Simulation summary

a layer of atomic H on the Ru(10-10) surface, 10.1 H atoms/nm² / r2SCAN+rVV10 on rescaled rev-vdW-DF2 geometries (remark: the same calculation in rev-vdW-DF2 missed its lab check on pure metals) / mean adsorption energy per adsorbed H atom w.r.t. ½ H$_2$ in the gas phase, negative if exothermic -0.65 eV
H-atom adlayer on NiAl(100) (Al-terminated), H areal density 10.6 atoms nm⁻² / BEEF-vdW on rescaled rev-vdW-DF2 geometries (remark: the same calculation in rev-vdW-DF2 missed its lab check on pure metals; the clean slab may be magnetic) / mean adsorption energy per adsorbed H atom w.r.t. ½ H$_2$ in the gas phase, negative if exothermic -0.25 eV